rhombohedral Ba2BiTaO6, at 20 GPa
functional: r²SCAN
lattice constant a: 5.910 Å
lattice constant c: 13.94 Å
density: 8.984 g/cm³
mean distance to the nearest neighbour: 2.106 Å
shortest distance from Ta to its first shell of neighbours: 1.950 Å
longest distance from Ta to its first shell of neighbours: 1.950 Å

Bi2S2BrI (Pmm2)
functional: HSE06+D3
lattice constant a: 4.170 Å
lattice constant b: 5.508 Å
lattice constant c: 8.890 Å
density: 5.602 g/cm³
mean distance to the nearest neighbour: 2.859 Å
mean distance from I to its 2 nearest neighbours: 3.073 Å

CsKH2S2 (Pm), -2% biaxial strain in the (100) plane
functional: r²SCAN
lattice constant a: 4.661 Å
lattice constant b: 5.235 Å
lattice constant c: 6.868 Å
density: 2.420 g/cm³
mean distance to the nearest neighbour: 1.893 Å
shortest distance from S to its first shell of neighbours: 1.344 Å

ZrWCoSi2 (#119), +1.5% biaxial strain in the (110) plane
functional: r²SCAN
lattice constant a: 3.752 Å
lattice constant c: 11.04 Å
density: 8.340 g/cm³
mean distance to the nearest neighbour: 2.495 Å
shortest distance from Zr to its first shell of neighbours: 2.871 Å
longest distance from Zr to its first shell of neighbours: 2.930 Å